First-principles data

Q: What does LAK on r2SCAN geometries give for a Ga atom (bonded to 4 O; 3.08 Å from the defect) at interstitial H (charge -1; as H on metal; nearest metals Ga at 1.7 Å, Zn at 1.8 Å, Zn at 2.6 Å, In at 3.0 Å and Ga at 3.1 Å) in amorphous InGaZnO4 (cooled at 270 K/ps) (remark: such values missed their lab check; a learned potential made the glass; usually not the lowest form at this charge)?
A: The ⁷¹Ga quadrupole coupling constant (C_Q) is 14.7 MHz.